SevenNet-0 (machine-learned potential) gives PbCd3Se4 (space group R3m, No. 160) a lowest optical-branch frequency at the BZ center (negative for an imaginary mode) of 18.60 1/cm.
PET-OMat-S (machine-learned potential) gives Ta3SbO10 (space group Pmm2, No. 25) a lowest optical-branch frequency at the BZ center (negative for an imaginary mode) of 45.99 1/cm.
MACE-MPA-0 (machine-learned potential) gives a 2D sheet of iron dibromide a lowest optical-branch frequency at the BZ center (negative for an imaginary mode) of 77.41 1/cm.
SevenNet-l3i5 (machine-learned potential) predicts that AgPd2Sn (space group R3m, No. 160) has a lowest optical-branch frequency at the BZ center (negative for an imaginary mode) of 38.67 1/cm.
CHGNet 0.3.0 (machine-learned potential) gives SrCaRu2O6 (space group P4/mmm, No. 123) a lowest optical-branch frequency at the BZ center (negative for an imaginary mode) of -214.2 1/cm.
RPBE gives B2 CoGa (ε_[110] = -3.6%, uniaxial) a lowest optical-branch frequency at the BZ center (negative for an imaginary mode) of 205.7 1/cm.
PBE+D3(BJ) gives Ga4Te2SeS (space group Cm, No. 8) a lowest optical-branch frequency at the BZ center (negative for an imaginary mode) of 50.53 1/cm.
CHGNet 0.3.0+D3(BJ) (machine-learned potential) gives senarmontite (antimony sesquioxide) a lowest optical-branch frequency at the BZ center (negative for an imaginary mode) of 40.72 1/cm.
PBE gives Zn4SSe2Te (space group P3m1) a lowest optical-branch frequency at the BZ center (negative for an imaginary mode) of 36.19 1/cm.
PBEsol predicts that zinc-blende aluminum monophosphide (space group F-43m, No. 216) (-4.5% strain along [110], no Poisson relaxation) has a lowest optical-branch frequency at the BZ center (negative for an imaginary mode) of 456.4 1/cm, a relative permittivity ε_r (electronic contribution, averaged over directions) of 8.303 and a n_avg (long-wavelength limit, mean over directions) of 2.881. As measured, unstrained AlP (F-43m) has an electronic permittivity of 7.5 (300 K). As measured, unstrained AlP (zincblende, F-43m) has a refractive index of 3 (298 K).
PBEsol gives MgSi2 (space group P-3m1, No. 164) a lowest optical-branch frequency at the BZ center (negative for an imaginary mode) of 130.4 1/cm.
MACE-MPA-0 (machine-learned potential) predicts that GaAlPSb (space group P3m1, No. 156) has a lowest optical-branch frequency at the BZ center (negative for an imaginary mode) of 65.74 1/cm.
PBE predicts that Ti3Sn (space group Pm-3m) (+1.5% uniaxial strain along [001], other dimensions held) has a lowest optical-branch frequency at the BZ center (negative for an imaginary mode) of 146.7 1/cm.
PBE gives Mg4SSe3 (space group R3m, No. 160) a lowest optical-branch frequency at the BZ center (negative for an imaginary mode) of 42.93 1/cm.
PET-OMat-S (machine-learned potential) gives RhMoAl2 (space group P4/mmm, No. 123) a lowest optical-branch frequency at the BZ center (negative for an imaginary mode) of 53.23 1/cm.
PBEsol predicts that NbP (space group I41md) (+3% biaxial strain in the (110) plane, other dimensions held) has a lowest optical-branch frequency at the BZ center (negative for an imaginary mode) of 171.9 1/cm.